Computed values

According to ωB97X-D3(BJ), the gas-phase insertion SiH2I2 + SiCl2 → SiHCl2SiHI2 has an entropy of reaction at 298 K and 1 bar of -167.5 J/(mol K) and a ΔZPE_rxn of 6.0 kJ mol⁻¹.

At the harmonic transition-state theory on optB88-vdW//rev-vdW-DF2 level, the reaction MoF6* → MoF5* + F* on Mo(110) precovered with 10.7 H per nm² (1.12 nm² cell) (remark: the same calculation in rev-vdW-DF2 missed its lab check on clean surfaces' barriers; the barrier may be too low, as DFT didn't follow the whole path; no saddle was found on the path; may be too fast, as any rise to the separated fragments isn't counted) shows a log10 of the probability of reaction per impinging gas molecule at 300 °C, provided the layer does not block it of 0.0.

According to r²SCAN+rVV10, the reaction O-H* + APTES → O-Si(OEt)2(C3H8N)* + EtOH (APTES = (3-aminopropyl)triethoxysilane) on a-Al<sub>2</sub>O<sub>3</sub> (7.2 OH/nm²) (1.11 nm² surface unit cell) (remark: not checked against measurements; one patch of a glass that a learned potential made; the slab has a lower form) has an E(adsorbed products) − E(separated reactants) of -2.79 eV, an energy of the separated products relative to the separated reactants of -1.78 eV, a ΔE, separated reactants → separated products, annealed surface of -2.04 eV and an energy cost of desorbing the volatile by-product of 1.00 eV.

According to PBE0-D3(BJ)//ωB97X-D3(BJ), the gas-phase silylation ZnCl2 + SiHCl3 → Zn(SiCl3)Cl + HCl (remark: not checked against measurements) has a ΔH<sub>r</sub>(T = 298 K) of 80.8 kJ mol⁻¹.